DFT results

With r2SCAN+D3(BJ), we obtain for TaPtSe2Te2 (No. 6) a calculated band gap of 0.00 eV.